Simulation summary

- wurtzite AlN, substitutional magnesium on the aluminum site paired with substitutional zinc on the aluminum site, charge +1, spin 3/2, about C1 symmetry, nucleus: N with 3 Al at 1.88 to 1.92 Å and 1 Zn at 2.02 Å, 6.11 Å from the atom with the most spin: HSE (remark: the ground state is unsure) isotropic ¹⁴N hyperfine coupling a 4.44 MHz, axial ¹⁴N hyperfine coupling b (A∥ = a + 2b) 6.64 MHz, quadrupole coupling eQVzz/h of ¹⁴N 3.94 MHz, field-gradient asymmetry η 0.08, net spin on the atom (in its Voronoi cell) 0.421 electrons, net s spin on the atom (in its PAW sphere) 0.010 electrons